Simulation summary

Q: What does r2SCAN+rVV10 give for BiOsS (space group No. 14)?
A: The formation energy is -0.13 eV/atom.

Q: What does DFT (r2SCAN) give for Co5Mo7N12 (space group R-3) (remark: the magnetic order is undecided)?
A: The net magnetic moment μ is 0.13 μB per atom.

Task: estimate the hybrid DFT (HSE06) result for Rb₄PdZnSb₂ (space group No. 12).
Answer: computed E_gap 1.64 eV

Q: What does DFT (r2SCAN) give for GdPdCu₄ (space group No. 216)?
A: The volume per atom is 14.5 Å^3/atom.

Q: What does r2SCAN+U fit to orders, mean field give for SrAg₂MnV₂O₈ (space group No. 15)?
A: The mean-field TC from exchange constants fitted to the energies of magnetic configurations is 8 K.

Q: What does G0W0 with the Bethe-Salpeter equation (from r2SCAN) give for SrCaTiO₄ (space group No. 40) (remark: estimated for the indirect exciton, with the direct one at 5.55 eV)?
A: The computed G0W0+BSE optical gap is 5.44 eV.

Task: estimate the DFT-PBE result for LaVON₂ (space group No. 63).
Answer: formation energy -1.70 eV/atom

Q: What does DFT-PBE give for CeCu₂Si₂ (space group No. 139)?
A: The D_calc is 6.55 g/cm^3, the energy relative to competing phases is -92 meV/atom, the cohesive energy is 4.68 eV/atom and the density of states at the Fermi level is 0.85 per eV per atom.